Sr2ZnS3(0 0 1) [Pnma] / r²SCAN+rVV10 / surface energy: 0.7 J/m2
GaAlSb2 [P-4m2], (100) surface / DFT-r2SCAN / surface energy: 0.6 J/m2
HgGa2GeAs4(1 0 2) [I-42m] / r²SCAN+rVV10 / surface energy: 0.7 J/m2
TlHfTe2 [P-3m1], (10-13) surface / DFT-r2SCAN / surface energy: 0.3 J/m2
scheelite-type BaWO4 [I41/a], (001) surface / DFT-r2SCAN / surface energy: 0.5 J/m2
Fe8Al2Si [C2/m], (20-1) surface / DFT-r2SCAN / surface energy: 2.1 J/m2
ordered W0.5Mo0.5(1 3 0) [Cmmm] / DFT-r2SCAN / surface energy: 3.6 J/m2
Ta2Be3Zn [P63/mmc], (20-23) surface / r²SCAN+rVV10 / surface energy: 3.1 J/m2